We ran PET-OMat-S+D3(BJ) (machine-learned potential) on Rb2KCoH6 [Fm-3m, cubic] and found that its V/N is 14 Å^3/atom.
We ran SevenNet-0 (machine-learned potential) on Cu2CdSiO4 [Pmn21] and found that its V/N is 12 Å^3/atom.